Simulation summary

Crystal  Symmetry  Case  Method  Result
Ta7Li6N14  No. 148  -  DFT (r2SCAN)  volumetric mass density 8.57 g/cm^3; energy above the convex hull of competing phases 125 meV per atom; crystal binding energy relative to isolated atoms 6.03 eV per atom; DOS at the Fermi level 0.25 per eV per atom
Nb5SbSe3  No. 84  non-spin-polarized  r2SCAN+rVV10  volumetric mass density 7.85 g/cm^3; crystal binding energy relative to isolated atoms 5.69 eV per atom; DOS at the Fermi level 0.479 per eV per atom
Hf4Cs2Sb4ON  No. 123  -  DFT (r2SCAN)  volumetric mass density 7.27 g/cm^3; energy above the convex hull of competing phases 7 meV per atom; crystal binding energy relative to isolated atoms 4.94 eV per atom; DOS at the Fermi level 0.15 per eV per atom
HgMg11B18O39  No. 156  -  DFT (r2SCAN)  volumetric mass density 3.36 g/cm^3; energy above the convex hull of competing phases 22 meV per atom; crystal binding energy relative to isolated atoms 6.19 eV per atom
Cd4Re25  No. 217  non-spin-polarized  DFT (r2SCAN)  volumetric mass density 18.89 g/cm^3; crystal binding energy relative to isolated atoms 6.50 eV per atom; DOS at the Fermi level 0.51 per eV per atom
Co2LaP4  No. 139  -  DFT (PBEsol)  volumetric mass density 5.67 g/cm^3; energy above the convex hull of competing phases 87 meV per atom; DOS at the Fermi level 0.63 per eV per atom
Be2Hg16GdLiSe20  No. 1  -  r2SCAN+rVV10  volumetric mass density 7.52 g/cm^3; energy above the convex hull of competing phases 64 meV per atom; crystal binding energy relative to isolated atoms 2.40 eV per atom
V4SrO9  No. 85  -  r2SCAN+U  volumetric mass density 3.89 g/cm^3; energy above the convex hull of competing phases 17 meV per atom
TaZr4RbO2N4  No. 187  -  DFT (r2SCAN)  volumetric mass density 7.83 g/cm^3; energy above the convex hull of competing phases 124 meV per atom; crystal binding energy relative to isolated atoms 6.71 eV per atom; DOS at the Fermi level 0.17 per eV per atom
BeMg9  No. 59  -  DFT (r2SCAN)  volumetric mass density 1.81 g/cm^3; energy above the convex hull of competing phases 120 meV per atom; crystal binding energy relative to isolated atoms 1.80 eV per atom; DOS at the Fermi level 0.32 per eV per atom
TiAlLaSrO6  No. 146  -  DFT (r2SCAN)  volumetric mass density 5.80 g/cm^3; energy above the convex hull of competing phases 8 meV per atom; crystal binding energy relative to isolated atoms 6.63 eV per atom
ScCsTe2  No. 15  -  DFT (r2SCAN)  volumetric mass density 3.88 g/cm^3; crystal binding energy relative to isolated atoms 3.70 eV per atom
HoPt  Pnma  -  DFT (r2SCAN)  volumetric mass density 13.94 g/cm^3; energy above the convex hull of competing phases -95 meV per atom; DOS at the Fermi level 0.52 per eV per atom
Sn6Ag3Cu3Pt4Sc10Sb4  No. 3  -  DFT (r2SCAN)  volumetric mass density 7.63 g/cm^3; energy above the convex hull of competing phases 29 meV per atom; crystal binding energy relative to isolated atoms 4.61 eV per atom; DOS at the Fermi level 0.06 per eV per atom
MoTe2O7  No. 14  -  DFT (r2SCAN)  volumetric mass density 4.97 g/cm^3; energy above the convex hull of competing phases 51 meV per atom; crystal binding energy relative to isolated atoms 4.43 eV per atom
ZrInCuSeS2  No. 63  -  DFT (r2SCAN)  volumetric mass density 5.11 g/cm^3; energy above the convex hull of competing phases 82 meV per atom; crystal binding energy relative to isolated atoms 4.45 eV per atom
Fe2AgF7  No. 2  -  DFT (r2SCAN)  volumetric mass density 3.98 g/cm^3; energy above the convex hull of competing phases 35 meV per atom; crystal binding energy relative to isolated atoms 4.14 eV per atom
Be2Si2C3  I-4m2  -  DFT (r2SCAN)  volumetric mass density 2.98 g/cm^3; energy above the convex hull of competing phases 23 meV per atom; crystal binding energy relative to isolated atoms 5.95 eV per atom
ScIn2O2  R-3m  -  DFT (r2SCAN)  volumetric mass density 5.99 g/cm^3; energy above the convex hull of competing phases 79 meV per atom; crystal binding energy relative to isolated atoms 5.06 eV per atom; DOS at the Fermi level 0.24 per eV per atom
Nb5C4  No. 87  -  DFT (r2SCAN)  volumetric mass density 7.66 g/cm^3; energy above the convex hull of competing phases 27 meV per atom; crystal binding energy relative to isolated atoms 7.62 eV per atom; DOS at the Fermi level 0.36 per eV per atom
Zn2TiSnN4  Pmn21  -  r2SCAN+rVV10  volumetric mass density 5.82 g/cm^3; energy above the convex hull of competing phases 14 meV per atom; crystal binding energy relative to isolated atoms 4.46 eV per atom
AlMgCaPN4  No. 7  -  DFT (r2SCAN)  volumetric mass density 3.13 g/cm^3; energy above the convex hull of competing phases 86 meV per atom; crystal binding energy relative to isolated atoms 4.98 eV per atom
Sc6K2Se3S6  No. 162  -  DFT (r2SCAN)  volumetric mass density 3.24 g/cm^3; energy above the convex hull of competing phases 56 meV per atom; crystal binding energy relative to isolated atoms 5.03 eV per atom; DOS at the Fermi level 0.34 per eV per atom
Au2Pt6PdNb3  No. 8  -  DFT (r2SCAN)  volumetric mass density 16.84 g/cm^3; energy above the convex hull of competing phases 45 meV per atom; crystal binding energy relative to isolated atoms 5.93 eV per atom; DOS at the Fermi level 0.52 per eV per atom